Computed values

Ir$_{4}$Pt$_{5}$ (No. 139) / MACE-MPA-0 (machine-learned potential) / mean atomic volume: 15.0 Å³/atom
MgMnSe$_{2}$ (No. 115) / DFT-LDA / mean atomic volume: 24.4 Å³/atom